orthorhombic SnZr$_2$Sc (No. 63) was studied in r2SCAN, where its E$_{form}$ equals -0.4 eV per atom. TeS (P3221) was studied in r2SCAN+D4, where its average volume per atom equals 29 Å³ per atom. tetragonal TiScGe (No. 129) was studied in r2SCAN (remark: the magnetic order is undecided), where its maximum local moment m$_{max}$ equals 0.68 μ_B, its μ$_{0M}$ equals 0.00 T, its abs((N_↑ − N_↓)/(N_↑ + N_↓)) at E$_F$ equals 0.0 % and its energy gain of the FM state over the most stable alternative spin configuration equals -3 meV per magnetic atom. Within r2SCAN, PbSnS2 (Pmc21) is found to have an electron band mass of 0.22 mₑ. triclinic ordered GaPSe$_{0.75}$S$_{3.25}$ (No. 1) was studied in r2SCAN+rVV10, where its maximum eigenvalue of the hole effective-mass tensor equals 1.49 mₑ, its VB1–VB2 splitting at the VBM equals 0.15 eV, its minimum energy separation to the next conduction band for states near the CBM equals 0.32 eV, its smallest separation ΔE$_{min}$ to the next band for near-edge hole states equals 0.08 eV, its energy separation between the CBM and the opposite-spin conduction band edge equals 0.00 eV and its splitting between the spin-up and spin-down valence band maxima equals 0.00 eV. Within an independent-particle absorption spectrum (r2SCAN, shifted to HSE06's gap), KICl2 (R-3m) is found to have an IPA optical dielectric constant of 2.90 and a calculated optical absorption edge minus bandgap of 0.52 eV. rhombohedral Li$_2$NaSb (No. 160) was studied in r2SCAN, where its mass per unit volume equals 3.23 g/cc, its formation energy with respect to competing phases equals 56 meV atom⁻¹ and its cohesive energy of the solid equals 2.34 eV per atom. rhombohedral Al$_3$MoZrSc (No. 166) was studied in anisotropic Eliashberg theory in PBEsol, where its critical temperature within the anisotropic Migdal–Eliashberg formalism equals 0.2 K.